DFT results

Calculations on the V_Al–S_N complex in wurtzite AlN [No. 186] (charge 0, spin 1, about Cs symmetry, nucleus: N with 4 Al at 1.89 to 1.90 Å, 2.9 Å from the atom with the most spin, mean of 2 alike, the higher in isotropic coupling's size of 2 such) with r²SCAN on HSE06 geometries yield a quadrupole coupling eQVzz/h of ¹⁴N of 0.13 MHz and a net spin on the atom (in its Voronoi cell) of 0.042 electrons.